DFT results

1. beta-gallium oxide, (N_{O} + Sn_{Ga}) complex, charge +1, spin 1/2, on the Ga site with 6 O at a mean 2.00 Å and the O site with 3 Ga at a mean 1.87 Å, about Cs symmetry, nucleus: Ga with 4 O at 1.82 to 1.89 Å, 3.46 Å from the atom with the most spin, mean of 2 alike: HSE06 (remark: the isotropic part lacks core polarization) isotropic hyperfine parameter a(⁶⁹Ga) -7.38 MHz, b(⁶⁹Ga) (axial hf term, A∥ = a + 2b) 0.35 MHz
2. gallium nitride (GaN), (In_{Ga} + v_{N}) complex, charge +2, spin 1/2, about Cs symmetry, nucleus: Ga with 3 N at 1.88 to 1.89 Å, 3.32 Å from the atom with the most spin, mean of 2 alike: r2SCAN on HSE06 geometries (remark: rough, as it's sensitive to the k-mesh; the isotropic part lacks core polarization; in a test radical the isotropic part was over 25% off the all-electron value) isotropic hyperfine parameter a(⁶⁹Ga) -12.4 MHz, b(⁶⁹Ga) (axial hf term, A∥ = a + 2b) 19.8 MHz